{"compound": "LiInO2", "space_group": "#166", "method": "DFT-PBEsol", "conduction-band effective mass [mₑ]": 0.33}
{"compound": "Sn2TeS6", "space_group": "#162", "method": "MS0", "conduction-band effective mass [mₑ]": 0.62}
{"compound": "ZrSe2I2", "space_group": "#12", "method": "optB88-vdW", "conduction-band effective mass [mₑ]": 0.96}
{"compound": "ScTaN2O", "space_group": "#26", "method": "DFT (r2SCAN)", "conduction-band effective mass [mₑ]": 0.75}